Simulation summary

Calculations on orthorhombic NiNa<sub>2</sub>Se<sub>2</sub> in #36 (gap: own, wavelength: 589, thickness: 500) with DFT (r2SCAN) yield a computed blueshift of the optical absorption onset from the electronic band gap of 0.42 eV, a computed Kane energy parameter of the lowest vertical band-to-band transition of 0.04 eV, a spread in the absorption edge across light polarizations of 0.06 eV, an abs. coeff. (589 nm) of 10.49 per μm, a photovoltaic efficiency limit for an absorber thickness of 500 nm of 16.7 % and a real part of the complex refractive index at 589 nm of 3.15.